Calculated properties

Calculations on NbMn4Al8 (#139) with r²SCAN yield a magnetic moment per atom of 0.7 μB/atom.
Calculations on CaLuMn4Si4 (#123) with r²SCAN yield a magnetic moment per atom of 0.0 μB/atom.
With GGA-PBE, we obtain for K4ZnAs2 (#166) a magnetic moment per atom of 0.0 μB/atom.
Calculations on Ba3Zr2Os2O12 (P-4m2) with r²SCAN yield a magnetic moment per atom of 0.0 μB/atom.
Calculations on Nd4Ge2SeS (#119) with r2SCAN+rVV10 (remark: 4f moments left out) yield a magnetic moment per atom of 0.0 μB/atom.
Calculations on YMn4Pt2Ge2 (#139) with r2SCAN+rVV10 yield a magnetic moment per atom of 0.0 μB/atom.
Calculations on CsAuAsSe3 (C2/m) with r2SCAN+rVV10 yield a magnetic moment per atom of 0.0 μB/atom.
Calculations on SrTaF7 (#11) with r²SCAN yield a magnetic moment per atom of 0.0 μB/atom.